Computed values

hexagonal La2O3, pair made of the hydrogen interstitial and a silicon atom occupying a lanthanum lattice site, charge 0, Cs symmetry, local vibrational mode: the 4th highest of 7 / r2SCAN (remark: its lab check passed, but had no case like this) / harmonic vibrational frequency 879 cm-1 / harmonic vibrational frequency with silicon-30 substituted for the defect's silicon-28 atom 866 cm-1
bare Cu(110), band of the symmetric N-C stretch of CH3 bonded to N (one mode per cell) at the reacting site after the step SiMe3(NMe2) → SiMe3* + NMe2*, 1.1 nm² cell / rev-vdW-DF2 (remark: such values missed their lab check in r2SCAN+rVV10; the product may have lower forms) / harmonic frequency 911 cm-1
Si0.5Ge0.5(100), with OH on each dimer's Si and H on its Ge, on alternate sides of the row, band of the umbrella of CH3 bonded to Si (3 modes per cell) at the reacting site after the step O-H* + SiMe3(NMe2) → O-SiMe3* + HNMe2, 1.2 nm² cell / rev-vdW-DF2 (remark: one random arrangement of the alloy; the product may have lower forms) / intensity-weighted mean harmonic frequency 1232 cm-1
wurtzite AlN (space group P63mc), C on Al's site, charge +2, Cs symmetry, local vibrational mode: the 3rd highest of 3, mostly of atoms other than the defect's C / RPBE at r2SCAN's lattice (remark: may lie within the host's longitudinal optical band) / harmonic vibrational frequency 922 cm-1